First-principles data

MACE-MPA-0 (machine-learned potential) run on WNb2CN2 in P3m1 finished: lowest optical phonon at the zone centre (negative if imaginary) = 101.9 cm⁻¹